HfZrTi$_2$O$_8$ in No. 21 was studied in r2SCAN+rVV10 (remark: doubtful: it includes the strain energy of another functional's geometry), where its formation energy referenced to the C222 phases of HfTi$_3$O$_8$ and HfZr$_3$O$_8$ equals 18.03 meV atom⁻¹.